Simulation summary

## Cs2HfO3 in Cmcm
r2SCAN results
ΔH<sub>f</sub>: -2.70 eV atom⁻¹

## ScNiB2 in Pnma
phonons alone in r2SCAN, at 300 K results
electron mean free path λ at 300 K (r2SCAN, with any SOC correction): 8.3 nm
ρ<sub>ph</sub>(300 K): 22.22 μΩ·cm